Simulation summary

[r2SCAN+rVV10] cubic Cu(100)/cubic LaN(100): shortest interfacial contact distance = 1.99 Å, interfacial dipole energy = 2.02 eV
[r²SCAN] TaZn on an Al2O3 substrate (remark: a learned potential made the glass): Φm,vac (separated metal slab) = 4.04 eV, unrelaxed Wad = 1.15 J m⁻²
[r2SCAN+rVV10] P63mc KSnAs(10-10) on Fm-3m SrS(100): W_sep = 0.555 J m⁻², shortest interfacial contact distance = 2.63 Å, interfacial dipole energy = 0.602 eV
[r2SCAN+rVV10 with HSE06 band edges] cubic Ir(100) contact to cubic ZnGa2O4(100) (remark: this method failed a lab check: a barrier's change between two metals on one substrate): Ec − EF at the interface = 0.799 eV, EF − Ev at the interface = 3.62 eV